First-principles data

thermal ALD growth of Rh on the Rh(111) surface by alternating pulses of (η5-C5H5)Rh(C2H4)2 and N2O, doses: 10 Pa for 2 s then 100 Pa for 10 s, with 5 s purges by a mean-field microkinetic model on RPBE//rev-vdW-DF2 (worse than guessing on published processes) (remark: this model missed its lab check; the model has no sink for the precursor's carbon, so any that stays limits growth; no growth of Rh; that may be false, as this functional puts deposition too far uphill) => net Rh growth per cycle at 100 °C 0.00 atoms/nm², net Rh growth per cycle at 200 °C 0.00 atoms/nm², net Rh growth per cycle at 300 °C 0.00 atoms/nm², net Rh growth per cycle at 400 °C 0.00 atoms/nm²